Computed values

According to ωB97M-V//r2SCAN+rVV10, SiCl4(ads) on bare monoclinic-phase HfO2(-111) (molecular adsorption, coverage 0.76 nm⁻²) (remark: not checked against measurements; at best metastable, as a reacted form is lower in r2SCAN+rVV10) has an electronic adsorption energy ΔE_ads, exothermic negative of -1.92 eV. According to r2SCAN+rVV10, the reaction O(surface) + 2 HF(g) → 2 F(surface) + H2O(g) on initially pristine α-MoO3(010) after substitution of 2 F for each of 5.4 O atoms per nm² (1.29 nm² slab cell) (remark: not checked against measurements; a rebuilt layer, which a real surface needn't reach; the slab may be too thin) has a ΔE_r averaged over coverage from 0 to this value of -0.47 eV and an average reaction energy from 3.1 per nm² to this coverage of -0.55 eV. According to harmonic transition-state theory on r2SCAN+rVV10//rev-vdW-DF2, the reaction Mo((CH3)3CN)2(N(CH3)2)2(NH2)* → Mo((CH3)3CN)2(N(CH3)2)2(NH)* + H* on Mo/N-terminated β-Mo2N(001) (remark: the same calculation in rev-vdW-DF2 missed its lab check on barriers) has a log10 of the forward rate coefficient in s⁻¹ at 200 °C of -0.6, a log10 of the forward rate coefficient in s⁻¹ at 300 °C of 2.0, a log10 of the forward rate coefficient in s⁻¹ at 400 °C of 3.8 and a base-10 logarithm of the per-site reverse rate constant in s⁻¹ at 300 °C and unit coverages of 0.2. According to r2SCAN ΔSCF, a complex of a Si-for-Ga substitution and a N-for-As substitution in zincblende gallium arsenide (charge -1, atom: N with 1 Si at 1.72 Å and 2 Ga at 1.96 to 1.97 Å, part of the defect) (remark: such values missed their lab check; one k-point can split like atoms by about 0.3 eV) has a N 1s core-level shift with respect to N_As in the 0 charge state of -1.14 eV, an initial-state contribution to the N 1s core-level shift relative to substitutional N on the As site in charge state 0 of -1.48 eV and a core-hole screening contribution to the N 1s binding-energy shift with respect to substitutional N_As with charge 0 of 0.34 eV. According to transition-state theory with Eckart tunneling on PBE0-D3(BJ)//ωB97X-D3(BJ), the gas-phase reaction HfCpCl3 + B(OH)(OSiH3)2 → Hf(OB(OSiH3)2)CpCl2 + HCl (second reactant: a molecular model of boron's hydroxyl; surface modeled: silica) (remark: not checked against measurements) has a log10 k at 100 °C (high-pressure limit, k in cm³ molecule⁻¹ s⁻¹) of -19.4, a log10 k at 200 °C (high-pressure limit, k in cm³ molecule⁻¹ s⁻¹) of -18.8, a log10 k at 300 °C (high-pressure limit, k in cm³ molecule⁻¹ s⁻¹) of -18.4 and a log10 k at 400 °C (high-pressure limit, k in cm³ molecule⁻¹ s⁻¹) of -18.1. According to PBE0-D3(BJ)//ωB97X-D3(BJ), the gas-phase dissociative ionization e⁻ + GeHEt3 → GeHEt2⁺ + C2H5 + 2 e⁻ (remark: not checked against measurements) has a thermodynamic threshold (T = 0 K) of 9.64 eV. At the RPBE on r2SCAN geometries level, Ru on Rh's site at the top of the slip by 1/6[11-2] on (111) in Rh in Fm-3m (remark: not checked against measurements) shows a ΔE_seg (site adjacent to the fault plane, nearest position, negative = segregation favored) of 0.063 eV and a ΔE_seg (most favorable site near the fault, negative = segregation favored) of -0.036 eV. At the LAK on r2SCAN geometries level, a Ga atom (bonded to 5 O; 3.92 Å from the defect) at an O vacancy holding two H (charge +2; as one H on metal and a hydroxyl; the missing O was bonded to 3 In and 1 Ga; nearest metals Ga at 1.9 Å, In at 2.3 Å, In at 2.4 Å, In at 2.6 Å and In at 3.5 Å) in low-density amorphous structure of InGaZnO4 at 5.53 grams per cubic centimetre (remark: such values missed their lab check; a learned potential made the glass; includes a lasting rearrangement of the glass) shows a quadrupole interaction constant C_Q of the ⁷¹Ga nucleus of 14.8 MHz. According to rev-vdW-DF2 on r2SCAN+rVV10 geometries, the reaction Si-O + HBr → Si-Br + H-O of one molecule with one Si-O bond in organosilicate glass (SiCOH) with 25% of the bridging O atoms replaced by CH2 (Si32C16O48H32 supercell) (one bond chosen as representative, 1.6 Å long, coordination 4 O at the attacked Si and 2 Si at the leaving O, angle at that O 158°) (remark: barely checked against measurements; the glass is a bond-switching model; probably about 0.2 eV too low, to judge by coupled cluster on molecules; the attacked bond doesn't fully break) has an energy of the activated complex relative to the free gas and the bare glass of 1.67 eV and a ΔE‡ relative to the molecule's lowest minimum beside the bond of 2.04 eV. According to harmonic transition-state theory on r2SCAN+rVV10//rev-vdW-DF2, the reaction WO((CH3)3CN)* → W((CH3)3CN)* + O* on W(110) (remark: the same calculation in rev-vdW-DF2 missed its lab check on barriers; a bond is so stretched that an adsorbate may be little more than its pieces; a ligand is bound by another atom than usual; the saddle has no imaginary mode on a rigid slab; the barrier may be too low, as DFT didn't follow the whole path) has a base-10 logarithm of the per-site reverse rate constant in s⁻¹ at 300 °C and unit coverages of 0.5. At the rev-vdW-DF2 level, Zn in place of one Mo atom in the top plane of the Mo(100) surface shows a height of the zinc atom over the uppermost atoms of the pristine surface of 0.13 Å, a Zn displacement from the ideal lattice site of 0.25 Å, a d_min(Zn–Mo) of 2.74 Å, a Bader net atomic charge Q(Zn) of -0.16 e and a Δr_max (host atoms) of 0.25 Å. According to rev-vdW-DF2, CH3CCHC(CH3)O_ads → CH3CCHCCH3_ads + O_ads on aluminum-terminated RuAl(100) (remark: this method missed its lab check) has a transition-state energy relative to the adsorbed reactant of 0.55 eV. According to B2GP-PLYP-D3(BJ)//ωB97X-D3(BJ), gaseous Mo(C6H6)(CO)3 (name: (benzene)tricarbonylmolybdenum) (remark: not checked against measurements) has a vertical IP of 7.74 eV, an adiabatic IP of 7.43 eV, an adiabatic electron affinity of 0.34 eV and a first VDE of the corresponding monoanion of 0.97 eV. According to B2GP-PLYP-D3(BJ)//ωB97X-D3(BJ), the vapor-phase elimination of atomic F from YF2 to give YF (remark: not checked against measurements) has a bond dissociation energy D_0 of 6.26 eV. According to LDA + Kubo-Greenwood on PBEsol geometries, H randomly substituted for C in WC (tungsten carbide) in P-6m2, #187 (11.8 defects per 100 lattice sites, i.e. 24% of the C sublattice, static lattice, directionally averaged) (remark: not checked against measurements; not fully relaxed) has a residual electrical resistivity of 155 micro-ohm cm and a ρ_res/c (c = defect concentration) of 13 μΩ cm per % of sites. At the r2SCAN+rVV10 level, one Ir atom on suspended single-layer 1T-HfS2 with a closest-spaced pair of V_S, one per face (at the saddle point for penetration through the sheet) shows an absolute out-of-plane displacement from the sheet mid-plane of 0.45 Å, a QTAIM charge of Ir of -0.72 e, a nearest-neighbour Ir–S distance of 2.38 Å, a nearest-neighbour Ir–Hf distance of 2.43 Å and a structural deformation energy of the sheet of 1.52 eV. According to r2SCAN+rVV10, the etch step (*Si)2(*SiF)SiF + H2O(g) → (*Si)2(*SiF)Si(OH) + HF(g) (H2O replacing F) on F-terminated Si(100)-(2×1) (one F per dimer atom) (A_cell = 1.18 nm²) (remark: not checked against measurements) has a pre-reaction adsorption energy (negative = favorable) of -0.61 eV, an E(separated products) − E(separated reactants) of 0.29 eV, a reaction energy before product desorption (relative to isolated reactants) of -0.28 eV and a desorption energy E_des of the volatile product of 0.57 eV. According to r2SCAN+rVV10, one H2 molecule on free-standing monolayer h-BN with a four-atom hole (one N and its three neighbours) whose 6 rim atoms each carry one H (remark: r2SCAN+rVV10 missed its lab check on the few such cases measured) has an energy of the penetration transition state with respect to the free gas of 0.37 eV, an energy of physisorption (negative if energetically favourable) of -0.071 eV and an activation barrier E_a for the physisorbed species to penetrate the sheet of 0.45 eV. At the r2SCAN+rVV10 level, a short-circuited metal-ferroelectric-metal capacitor of P4mm PbTiO3(001) with SrO-terminated SrRuO3(001) as the metal (17 cation planes thick, ending in TiO2, cubic perovskite SrRuO3 strained to fit the film, abrupt single-domain model, with Sn in place of all the outermost cations at its top interface, polarized toward the top interface, planes counted from the interface that the polarization points away from) (remark: not checked against measurements) shows an average cation Bader charge in cation layer 1 of 2.31 e, an average cation Bader charge in cation layer 2 of 1.44 e, an average cation Bader charge in cation layer 3 of 2.32 e, an average cation Bader charge in cation layer 4 of 1.44 e, an average cation Bader charge in cation layer 5 of 2.32 e and an average cation Bader charge in cation layer 6 of 1.44 e. According to optB88-vdW on rev-vdW-DF2 geometries, an ordered monolayer of the phosphonic acid C12H27O3P (R-PO(OH)2 → RPO3H* + H*, R = dodecyl, H* on a surface anion) on pristine (0001) face of the α polymorph of Al2O3 (remark: this kind of calculation missed its lab check; at one density or more, protons moved, so the layer isn't quite the equation's product; at one density or more, includes a rearrangement of the surface) has a grafting density giving the lowest per-molecule energy (of 2.56, 3.41 and 5.11) of 2.56 molecules/nm². At the HSE06-D3//r2SCAN+rVV10 level, tricarbonyl(2,3-dimethylbutadiene)ruthenium adsorbed on α-cristobalite SiO2(101) with 2.4 OSiMe3 and 2.4 OH per nm² (molecular adsorption, coverage 0.61 nm⁻²) (remark: not checked against measurements; distant slab atoms move, so it may depend on the cell's size; one of several forms of this termination) shows an electronic adsorption energy ΔE_ads, exothermic negative of -0.66 eV. At the B2GP-PLYP-D3(BJ)//ωB97X-D3(BJ) level, the SnHBr2 + H⁻ channel of DEA to gaseous SnH2Br2 (remark: not checked against measurements) shows a thermodynamic threshold (T = 0 K) of 2.37 eV. According to PBEsol ΔSCF on HSE06 geometries, an O atom (bonded to 2 Si at 1.62 to 1.70 Å with an angle of 129°; 3.3 Å from the defect's centre; 1.1 Å into the amorphous SiO2 from the Si/SiO2 interface at the channel's lower face) at a Si dangling bond (backed by three Si) (charge -1; 0.3 Å into the Si from the Si/SiO2 interface at the channel's lower face) in a stack of HfO2/SiO2 on Si(001) (model 2) (remark: atoms' shifts narrowly missed their lab check; one small model of the interface) has an O 1s core-electron binding energy (CEBE) minus its mean inside the amorphous SiO2 on the channel's top face without the defect of -1.44 eV, an initial-state part of the O 1s shift (relative to the mean line inside the amorphous SiO2 on the channel's upper face without the defect) of -0.71 eV and a final-state (screening) part of the O 1s shift (relative to the mean line inside the amorphous SiO2 on the channel's upper face without the defect) of -0.73 eV. At the ωB97X-D3(BJ) level, the transition state of the gas-phase protolysis SiH3N(CH3)2 + CH3OH → SiH2(N(CH3)2)(OCH3) + H2 (singlet reaction channel) shows a length of the breaking Si–H bond of 1.78 Å, a Mayer bond order (MBO) of the Si–H bond being broken of 0.52, a length of the breaking H–O bond of 1.12 Å, a Mayer bond order (MBO) of the H–O bond being broken of 0.54, a r_Si–O (forming bond) of 1.86 Å and a Mayer bond index for the forming Si-O bond of 0.61. According to PBE0-D3(BJ)//ωB97X-D3(BJ), the reactant complex of the gas-phase abstraction Ru(EtCp)(dmpd) + H → Ru(CH3C(CH2)CHC(CH2)CH2)(EtCp) + H2 (doublet; dmpd: 2,4-dimethylpentadienyl) (remark: not checked against measurements) has a H − H(separated reactants) at 298 K of -75.9 kJ/mol. At the ωB97M-V//ωB97X-D3(BJ) level, the reaction SBr(g) → S(g) + Br(g) (remark: not checked against measurements) shows a bond dissociation energy D_0 of 2.50 eV. At the r2SCAN-D4//ωB97X-D3(BJ) level, the gas-phase dissociative electron attachment e⁻ + Mo(iPrCp)H → MoH⁻ + iPrCp (remark: not checked against measurements; a ground state's spin is unsure) shows a thermodynamic threshold (T = 0 K) of 2.40 eV. According to TASK on r2SCAN geometries, tin-doped SiGe (F-43m) with a dopant concentration of 2.2×10²⁰ atoms/cm³ (0.926% of the silicon replaced) (non-SOC calculation, ordered alloy host at its undoped r2SCAN lattice constants, periodic neutral impurity array) (remark: the same calculation in HSE06 missed its lab check) has a calculated shift in bandgap energy from the undoped to the doped crystal (host-like band edges) of -0.009 eV. At the r2SCAN+rVV10 level, the etch step *Ga + *NH2 + HF(g) → *Ga-F + NH3(g) (HF turning NH2 into NH3) on NH2- and H-covered (10-10) face of GaN (one NH2 on each topmost gallium, one H on each topmost nitrogen) (A_cell = 0.99 nm²) (remark: not checked against measurements) shows a pre-reaction adsorption energy (negative = favorable) of -0.66 eV, an E(separated products) − E(separated reactants) of -0.94 eV, a reaction energy before product desorption (relative to isolated reactants) of -1.37 eV and a desorption energy E_des of the volatile product of 0.43 eV. At the HSE06 ΔSCF on r2SCAN geometries level, a W-for-Hf substitution in ordered Hf0.5Zr0.5O2 in Pc, #7 (polar orthorhombic phase, Hf and Zr in alternate (001) planes, charge +2, atom: Hf with 7 O at 2.02 to 2.32 Å, 3.8 Å from the defect) (remark: such values missed their lab check, which had only other elements; the frozen core may make Hf's shifts 10 to 20% too large) shows a Hf 4f binding energy shift with respect to the pristine bulk of 0.37 eV. At the PBEsol + Boltzmann transport level, CsCl-type NiAl(111), Al termination, smooth bare surface (smallest surface unit cell) (remark: the same calculation in r2SCAN missed its lab check on pure metals) shows a diffuse scattering fraction 1 - p (0 for specular scattering) of 0.767, an excess resistivity × film thickness per surface, thick-film limit of 12.01 μΩ cm nm, a non-specularity 1 − p of electron scattering, unrelaxed geometry (0 if specular) of 0.772 and a (ρ_film − ρ_0)·t/2 for a thick film with two identical, totally diffuse surfaces of 15.65 μΩ cm nm. At the PBE0-D3(BJ)/SMD//B3LYP-D4 level, the aqueous cleavage of the Ge-O bond of GeH(GeH3)2-OH (a cluster model of germanium) by HF2⁻ (microsolvated by 3 extra waters, 1 mol/L etchant, associative route) (remark: this method missed its lab check; no saddle was found, so a constrained structure stands in for it) shows a TS3 free energy vs. free reactants (Ge-O bond rupture, 25 °C) of 33.8 kJ/mol.